First-principles data

formula, symmetry, system, functional, remark, result
gas-phase reaction SeH(OSiMe3) → Se + SiMe3(OH), -, -, PBE0-D3(BJ), not checked against measurements; the products need a change of spin, activation enthalpy at 298 K (one step) 167.3 kJ/mol; activation entropy at 298 K and 1 bar (one step) -4 J/(mol K)
amorphous oxide with a metal composition of In:Ga:Zn = 2:2:1, -, "O atom (bonded to 2 In, 1 Ga and 1 Zn at 1.83 to 2.44 Å), quenched, defect-free, sample ID 1", DFT (r2SCAN), such values missed their lab check; a learned potential made the glass, quadrupole coupling C_Q of ¹⁷O 2.89 MHz; field-gradient asymmetry η 0.45
amorphous oxide with a metal composition of In:Ga:Zn = 2:1:1, -, "O atom (bonded to 2 In and 1 Ga; 3.04 Å from the defect) at an O vacancy (charge 0; the missing O was bonded to 3 In and 1 Zn; nearest metals Zn at 1.7 Å, In at 1.8 Å, In at 2.2 Å, In at 2.6 Å and Zn at 3.5 Å)", DFT (r2SCAN), not checked against measurements; a learned potential made the glass; with the core hole its sign may differ, initial-state O 1s binding-energy shift (relative to its element's mean in the defect-free film) -0.11 eV; initial-state O 1s binding-energy shift (relative to the same atom without the defect) 0.07 eV
a free-standing (001) film of 6 cation layers cut from antipolar orthorhombic (Pbca) Hf0.5Zr0.5O2, -, "indexed on a 10.0 × 5.2 × 5.1 Å cell, Hf and Zr in alternate planes, bare", r2SCAN+rVV10, not checked against measurements, "effective coordination number in cation layer 1 (counted from the surface, mean of both faces) 5.0; effective coordination number in cation layer 2 (counted from the surface, mean of both faces) 6.7; effective coordination number in cation layer 3 (counted from the surface, mean of both faces) 6.8"
4H-silicon carbide, -, "iridium dopant on a silicon site (Ir(Si)), h configuration on the Si sublattice, M(q = 0) = 1 μ_B, M(q = -1) = 2 μ_B", HISS, such values missed their lab check, vertical emission energy if radiative (electron capture at charge 0) 0.77 eV; vertical photoionization energy (electron release from charge -1) 1.43 eV; vertical emission energy if radiative (hole capture at charge -1) 2.25 eV; vertical photoionization energy (hole release from charge 0) 2.91 eV
gaseous SeHCl, -, -, PBE0-D3(BJ), -, Se-H distance (centre to ligand) 1.469 Å; Se-Cl distance (centre to ligand) 2.159 Å; intrinsic atomic orbital charge on the central Se 0.12 e; Bader charge on the central Se 0.42 e
the reaction NH3* + I* → NH2* + HI* on Mo/N-terminated β-Mo2N(001), -, -, harmonic transition-state theory on r2SCAN+rVV10//rev-vdW-DF2, the same calculation in rev-vdW-DF2 missed its lab check on barriers, "log10 of the backward rate constant in s⁻¹ (300 °C, per site at unit coverages) 10.6"
"Si(100)-(2×1), with one H on each dimer atom", -, "band of the bend of SiH bonded to three Si (4 modes per cell) at the reacting site after the step Si-H* + Hf(NEtMe)4 → Si-Hf(NEtMe)3* + HNEtMe, 1.2 nm² cell", rev-vdW-DF2, not checked against measurements; the product may have lower forms, "infrared intensity (per cell, field normal to the surface) 0.4 km/mol"
acetylacetonate adsorbates on ruthenium (101̄1), -, "1.59 nm² cell, acac: acetylacetonate", RPBE//rev-vdW-DF2, not checked against measurements, "mean formation energy per adsorbate (0.6 per nm², against CH4(g), H2O(g) and H2(g)) 5.69 eV; mean formation energy per adsorbate (1.3 per nm², against CH4(g), H2O(g) and H2(g)) 5.74 eV; mean formation energy per adsorbate (1.9 per nm², against CH4(g), H2O(g) and H2(g)) 5.79 eV; mean formation energy per adsorbate (2.5 per nm², against CH4(g), H2O(g) and H2(g)) 6.17 eV; mean formation energy per adsorbate (3.2 per nm², against CH4(g), H2O(g) and H2(g)) 6.34 eV; mean formation energy per adsorbate (3.8 per nm², against CH4(g), H2O(g) and H2(g)) 6.84 eV"
Ni(CH3NC(CH3)NCH2)(Me-amd) adsorbed on Ni/Si-terminated NiSi(111), -, "Me-amd: N,N'-dimethylacetamidinate", rev-vdW-DF2, -, shortest bond from adsorbate Ni to surface Si 2.19 Å; shortest bond from adsorbate Ni to surface Ni 2.59 Å; shortest bond from adsorbate C to surface Si 1.94 Å; shortest bond from adsorbate N to surface Si 1.84 Å; shortest bond from adsorbate N to surface Ni 2.04 Å; longest C-N bond length within the adsorbate 1.47 Å
CH adsorbed on Ru/Si-terminated CsCl-type RuSi(110), -, supercell area of 0.97 nm², r2SCAN+rVV10//rev-vdW-DF2, not checked against measurements, "mean formation energy per adsorbate (1.0 per nm², against CH4(g) and H2(g)) 1.68 eV; mean formation energy per adsorbate (4.1 per nm², against CH4(g) and H2(g)) 1.51 eV; mean formation energy per adsorbate (6.2 per nm², against CH4(g) and H2(g)) 1.53 eV; mean formation energy per adsorbate (8.2 per nm², against CH4(g) and H2(g)) 1.62 eV; mean formation energy per adsorbate (9.3 per nm², against CH4(g) and H2(g)) 1.70 eV; mean formation energy per adsorbate (10.3 per nm², against CH4(g) and H2(g)) 1.74 eV"
ligand substitution [Pt(H₂O)₄]²⁺ + C₆H₄N₃⁻ ⇄ [Pt(C₆H₅N₃)(OH)(H₂O)₂]⁺ + H₂O in aqueous medium, -, "ligand, in any protonation state: benzotriazole", ωB97M-V/SMD//B3LYP-D4 with no outer waters, this method missed its lab check; the method's mean absolute error on like measurements is 8.1 log units, log10 of the binding constant at 25 °C 24.4; standard Gibbs energy of reaction at 25 °C -139.1 kJ/mol
gas-phase reaction MoO2(acac)2 + NH3 → MoO2(NH2)(acac) + Hacac, -, acac: acetylacetonato, CCSD(T)//ωB97M-V, not checked against measurements; the saddle lies below the separated products; the barrier from the reactants' complex may be much higher, "activation enthalpy at 298 K (one step, from separated reactants) 25.9 kJ/mol"
gaseous SnMe2F2, -, name: difluorodimethyltin, r2SCAN-D4//ωB97X-D3(BJ), not checked against measurements, vertical ionization energy 10.46 eV; adiabatic ionization energy 9.86 eV; adiabatic electron affinity 0.68 eV; anion vertical detachment energy 2.42 eV
dizirconium silicide (Zr₂Si), I4/mcm, "monocrystalline with (100) top facet, current flow in the plane of that facet and normal to [001], zero surface specularity", r2SCAN + a Boltzmann size-effect model, not checked against measurements; its bulk resistivity comes from a calculation that missed its lab check, thin-film resistivity at 295 K (5 nm thick) 55.8 μΩ cm; thin-film resistivity at 295 K (10 nm thick) 44.2 μΩ cm; thin-film resistivity at 295 K (20 nm thick) 37.8 μΩ cm
N_O defect in a-In-Ga-Zn-O with a cation ratio of In:Ga:Zn = 1:1:2, -, "first shell of the O site before the defect is introduced: Ga at 1.88 Å, Zn at 2.02, 2.07 and 2.08 Å", DD-PBE0, "a learned potential made the glass; not checked against measurements, and a related check on crystals missed; one site in one model; may include the glass's own relaxation; includes a lasting rearrangement of the glass", transition level below conduction band (+1/-1) 2.01 eV; transition level above valence band (+1/-1) 1.56 eV
SiClOC(CH₃)(CHC(CH₃)(O))* → SiOC(CH₃)(CHC(CH₃)(O))* + Cl* on the Si-terminated IrSi(011) surface (b < a < c), -, -, harmonic transition-state theory on RPBE//rev-vdW-DF2, -, "log10 of the forward rate constant in s⁻¹ (200 °C) 9.1; log10 of the forward rate constant in s⁻¹ (300 °C) 9.7; log10 of the forward rate constant in s⁻¹ (400 °C) 10.2; log10 of the backward rate constant in s⁻¹ (300 °C, per site at unit coverages) 11.3"
WOF → WF + O (gas phase), -, -, ωB97M-V//ωB97X-D3(BJ), not checked against measurements, bond dissociation energy at 0 K 7.63 eV
amorphous In-Ga-O with In:Ga = 3:1, -, "In atom (neighbours O at 2.05, 2.06, 2.28, 2.34 and 2.55 Å; H at 1.88 Å; nearest metal In at 3.19 Å; 1.8 Å from the defect) at an O vacancy holding two H (charge +2; as one H on metal and a hydroxyl; the missing O was bonded to 3 In; nearest metals In at 1.8 Å, In at 2.2 Å, In at 2.3 Å, In at 3.7 Å and In at 3.7 Å)", HSE06 on r2SCAN geometries, "such values missed their lab check, which had only other elements; a learned potential made the glass", quadrupole coupling C_Q of ¹¹⁵In -330 MHz; field-gradient asymmetry η 0.82
"ZrO₂:(La,F) in the polar Pca2₁ phase, 12.5% cation-site La and 6.25% anion-site F", -, "no applied stress, one SQS realization with cell contents Zr₂₈La₄O₆₀F₄", r2SCAN+rVV10, -, mean Bader charge of La 2.16 e; mean Bader charge of Zr 2.69 e; mean Bader charge of O -1.34 e; mean Bader charge of F -0.81 e
amorphous In-Ga-O with In:Ga = 1:5, -, "Ga atom (neighbours O at 1.82, 1.89 and 1.91 Å; nearest metal Ga at 2.89 Å; 1.87 Å from the defect) with the most spin in its sphere at an O vacancy (charge +1; the missing O was bonded to 4 Ga; nearest metals Ga at 1.9 Å, Ga at 2.1 Å, Ga at 2.4 Å, Ga at 2.4 Å and Ga at 3.2 Å)", HSE06 on r2SCAN geometries, not checked against measurements; a learned potential made the glass; this method's Ga and In couplings were 30 to 70% too small in two measured radicals; the isotropic part lacks core polarization; this form is never the stable one in HSE06, isotropic ⁶⁹Ga hyperfine coupling 2535 MHz; principal ⁶⁹Ga hyperfine value (smallest in size) 2460 MHz; principal ⁶⁹Ga hyperfine value (middle in size) 2463 MHz; principal ⁶⁹Ga hyperfine value (largest in size) 2682 MHz
Ge4Se3S, P-1, "C on S's site, an ordered alloy", hybrid DFT (HSE06), a further charge may be stable, highest stable charge 0.00 e; lowest stable charge -2 e
"ZrO₂:Sr (Pca2₁, 3.12% cation-site substitution, 1.56% of O sites vacant for charge balance)", -, "(111) film, in-plane biaxial strain +1%, a single quasi-random Zr₃₁SrO₆₃ configuration", r2SCAN+rVV10, -, effective coordination number of Sr 6.3; mean bond length of Sr 2.450 Å; effective coordination number of Zr 6.6; mean bond length of Zr 2.148 Å; effective coordination number of O 3.3; mean bond length of O 2.149 Å
"bare silicon (001) wafer surface, 2×1 reconstructed", -, "reaction Si3H8(g) → SiH(SiH3)2* + H* (dissociative adsorption; SiH(SiH3)2 goes to the Ge atom and H to the Si atom) at neighbouring atoms of two dimers in one row (bare Si and bare Ge), 2.36 nm² supercell", RPBE//r2SCAN+rVV10, not checked against measurements, adsorption energy before reaction (negative if bound) 0.21 eV
normal Ga-O bond near the interface of a-HfO₂ on a-InGa₃Zn₂O₈, -, "2.2 Å into the amorphous InGa3Zn2O8 from interface 1, total charge 0, reaction: Ga-O + NH3 → Ga-NH2 + H-O", RPBE, one path at one site in one model; not checked against measurements, energy of the initial state relative to the neutral site alone and NH3 in the gas 1.62 eV
"1H-WSe₂ monolayer, free-standing, with one top-side Se point vacancy and one Na atom", -, -, RPBE on r2SCAN+rVV10 geometries, the same calculation in r2SCAN+rVV10 missed its lab check, "binding energy (at its deepest site, against the free atom, positive if bound) 1.46 eV; energy relative to the free atom (at the transition state for passing through) 4.86 eV; energy relative to an adatom on the pristine sheet (at its deepest site) -1.29 eV; energy relative to an adatom on the pristine sheet (at the transition state for passing through) 5.03 eV"
amorphous Si₃N₄ with 4.3×10¹⁴ cm⁻² NH₂ and 4.3×10¹⁴ cm⁻² NH, -, "reaction [C5H7O2]* + HfCl4 → Cl* + [C5H7O2]HfCl3 at a full inhibitor layer of acetylacetone (enol) (bound by Hacac + NH2* → C5H7O2* + NH3; 3.4 per nm²), less one molecule per cell,, surface cell area 1.16 nm²", HSE06-D3(BJ)//r2SCAN+rVV10, not checked against measurements; an unconfirmed saddle; its edge-sharing tetrahedra may be unusually reactive; one patch of a glass that a learned potential made; the slab has a lower form, transition-state energy (relative to the separated reactants) 0.58 eV; activation barrier (from the adsorbed state) 2.11 eV
a-SiO₂ (F coverage: 4.1 nm⁻²), -, "reaction F* + HfCp(NMe2)3 → NMe2* + Hf(C5H5)F(NMe2)2 (HfCp(NMe2)3 = (cyclopentadienyl)tris(dimethylamido)hafnium), in-plane cell area 1.45 nm², pressure of the gas 10 Pa", transition-state theory on r2SCAN+rVV10, this method missed its lab check on sticking probabilities; a higher saddle may lie on the way; a lower path may exist; one patch of a glass that a learned potential made; the slab has a lower form, log10 of the reverse rate constant in s⁻¹ (250 °C) 6.5; log10 of the reaction probability per collision (250 °C) -1.2
InGaZnO₄ quenched into the amorphous state at 270 K ps⁻¹, -, "O atom (neighbours Zn at 1.93 Å (which has 4 O), Zn at 2.04 Å (4 O), Zn at 2.10 Å (3 O), In at 2.14 Å (5 O); 2.95 Å from the defect) at an O vacancy holding two H (charge 0; as two H on metals; the missing O was bonded to 3 Zn; nearest metals Zn at 1.6 Å, Zn at 2.1 Å, Zn at 2.3 Å, Zn at 3.1 Å and In at 3.7 Å)", DFT (r2SCAN), "such values missed their lab check; a learned potential made the glass; the sign means little, as η is near 1", quadrupole coupling C_Q of ¹⁷O 0.87 MHz; field-gradient asymmetry η 0.92
extra Sr atom in fluorosilicate glass (SiOF) with 7% F, -, EF halfway between the valence and conduction band edges, DFT (r2SCAN), not checked against measurements; the glass is a bond-switching model, most stable charge state 2 e
thermal atomic layer deposition of TiAl on the Al-terminated (110) surface of γ-TiAl with a TiCl₄/AlCl₃/H₂ pulse sequence, -, "doses: 10 Pa for 2 s then 100 Pa for 10 s then 100 Pa for 10 s, with 5 s purges", a mean-field microkinetic model on rev-vdW-DF2 (worse than guessing on published processes), "this model missed its lab check; saturation is unsure, as dense layers rebuild the surface; no growth of TiAl; that may be false, as this functional puts deposition too far uphill; the outcome rests on a by-product's vapour pressure, which is very unsure", net Al growth per cycle (200 °C) -0.040 atoms/nm²; net Ti growth per cycle (200 °C) -0.040 atoms/nm²
MoO₂Cl₂···HCOOH precursor complex on the gas-phase protolysis pathway to MoO₂(HCOO)Cl + HCl, -, singlet state, r2SCAN-D4//ωB97X-D3(BJ), not checked against measurements, enthalpy at 298 K relative to the separated reactants -43.9 kJ/mol